First-principles data

compound & space group & system & functional & remark & on-site force constant (stiffest axis, with all other atoms held) [eV/Å²] & on-site force constant (middle axis, with all other atoms held) [eV/Å²] & on-site force constant (softest axis, with all other atoms held) [eV/Å²] \\
\hline
4H-SiC & P63mc & S on C's site next to S on C's site, 4H polytype, charge +1, Cs symmetry, atom: the defect's S, with 4 Si as neighbours & r²SCAN & - & 20.4 & 19.1 & 17.0 \\
diamond (carbon) & - & (O$_\text{C}$–Mg$_\text{C}$) defect complex, charge 0, C1 but nearly Cs symmetry, atom: the defect's O, with 2 C and 1 Mg as neighbours & r²SCAN & the ground state's spin is unsure; a nearby empty level may soften the modes too much & 49.0 & 37.5 & 18.8 \\